Simulation summary

[r2SCAN+U] triclinic MnTa₃O₅ (P-1): net spin moment = 0.00 μ_B/atom
[r2SCAN+rVV10] orthorhombic P₂O₅ (Pmn2₁): calculated density = 2.44 g/cm3, formation energy ΔEcp relative to the most competing phases = 73 meV/atom, E_coh = 5.14 eV/atom [measured: P2O5 (phase not stated): cohesive energy 3385.8 kJ/mol, or 5.0131 eV per atom (atomization enthalpy from thermochemical formation enthalpies); P4O10 (H-form, R3c): density 2.3 g/cm³]
[DFT (PBE)] hexagonal LiYGa (P-62m): calculated density = 4.27 g/cm3, formation energy ΔEcp relative to the most competing phases = 21 meV/atom, E_coh = 3.23 eV/atom, total density of states (TDOS) at EF = 0.87 per eV per atom
[DFT (r2SCAN)] monoclinic Li₆NiN₃ (P2): net spin moment = 0.00 μ_B/atom
[DFT (r2SCAN)] tetragonal Rb₂LiNiO₄ (I-4): formation energy = -1.23 eV/atom
[r2SCAN+U] ZnNiCo3O8 (R-3m): max. atomic moment = 1.30 μB, abs((N_↑ − N_↓)/(N_↑ + N_↓)) at EF = 100 %, energetic preference for ferromagnetism over the lowest-lying alternative ordering = -12 meV per magnetic atom
[DFT (r2SCAN)] cubic CsYF₃ (Pm-3m), ISPIN = 1: formation energy = -3.24 eV/atom
[DFT (r2SCAN)] hexagonal TiRhGe (P-62m): formation energy = -0.81 eV/atom